Q: What does r2SCAN+U give for FeNbO4 (Pnc2)?
A: The elastic modulus c44 is 65.7 GPa, the elastic modulus c55 is 67.5 GPa and the elastic modulus c66 is 99.3 GPa.

Task: estimate the r2SCAN meta-GGA result for orthorhombic YNiPd (Imma, #74).
Answer: resistivity × MFP, worst axis 19.4 ×10⁻¹⁶ Ω m²